First-principles data

Mg$_3$Ir$_2$In$_2$ (space group P6$_3$/mmc) was studied in r2SCAN, where its shear modulus μ equals 47 GPa and its modulus of elasticity in tension equals 122 GPa.

CaNb2O4 (space group Pbcm) was studied in r2SCAN, where its shear modulus μ equals 88 GPa and its modulus of elasticity in tension equals 224 GPa.